DFT results

Formula & Symmetry & Functional & Result \\
\hline
Si7AsH7 & P1 & G0W0 with the Wannier-Mott model (from r2SCAN) & lowest zero-momentum exciton energy EX (G0W0/BSE) 3.13 eV \\
ZrLi2TeO6 & R3 & G0W0 with the Bethe-Salpeter equation (from r2SCAN) & lowest zero-momentum exciton energy EX (G0W0/BSE) 5.06 eV; calculated excitonic binding energy entering the optical bandgap 0.94 eV \\
HgInAlS4 & I-4 & G0W0 with the Wannier-Mott model (from r2SCAN) & lowest zero-momentum exciton energy EX (G0W0/BSE) 2.89 eV \\